Simulation summary

r²SCAN run on LiAgLu2Te4 (#10) finished: enthalpy of mixing ΔH_mix from the P-3m1 end members LiLuTe2 and AgLuTe2 = 1.566 meV/atom
PBEsol0 run on Li3AgLu4Te8 (P-3m1) (remark: doubtful: it includes the strain energy of another functional's geometry) finished: enthalpy of mixing ΔH_mix from the P-3m1 end members LiLuTe2 and AgLuTe2 = 0.835 meV/atom